Compound; Case; Theory; Length of the Si–H bond formed in the reaction, in the product geometry [Å]
Si(111) terminated with one H per outermost Si atom; etch step (*Si)SiH2Cl + HF(g) → *SiH + SiH2ClF(g) (HF breaking the last Si-Si back bond), 1.15 nm² cell; r2SCAN+rVV10; 1.50